HSE06+D3(BJ) gives Nb₂TiSe₆ (space group C2/m) a density of states N(E) averaged over approximately EF ± 0.2 eV of 0.426 states/eV per atom.
N12 gives Pd₆TlSb (space group P4/mmm) a density of states N(E) averaged over approximately EF ± 0.2 eV of 0.362 states/eV per atom.
PBEsol gives ZnCu₄In (space group F4̄3m) (cell parameters taken from MgCu₄In) a density of states N(E) averaged over approximately EF ± 0.2 eV of 0.422 states/eV per atom.
HSE06 predicts that MnFePd₂ (space group I4/mmm) (cell parameters taken from TiFePd₂) has a density of states N(E) averaged over approximately EF ± 0.2 eV of 0.330 states/eV per atom, a spin polarisation in the vicinity of the Fermi level of -38.11 %, a modulus of rigidity (Hill average) of 49.28 GPa, a Hill Young's modulus EH of 133.0 GPa, an elastic stiffness coefficient c11 of 191.5 GPa and an elastic stiffness coefficient c12 of 141.5 GPa.